Calculated properties

Formula & Space group & System & Theory & Result & measured \\
\hline
CuGeP2 & I-42d & - & GGA-PBEsol & volume 18.4 Å^3/atom & - \\
monoclinic FeNbO4 & P2/c & +2% biaxial strain in the (001) plane, other dimensions held & HSE & calculated band gap 3.20 eV & unstrained FeNbO4 (monoclinic, P2/c): optical gap = 2.04 eV (powder, diffuse reflectance) \\
Ru2Ni3Al3Si2 & Amm2 & +3% biaxial strain in the (001) plane & r²SCAN & density of states within about 0.2 eV of the Fermi energy 0.331 states/eV per atom; ΔE vs. the undeformed cell 24.96 meV/atom; mean in-plane stress (negative in compression) 10.43 GPa & - \\
Zr2WTi2C5 & R3m & - & PET-OMat-S (machine-learned potential) & ΔHf -0.69 eV per atom & - \\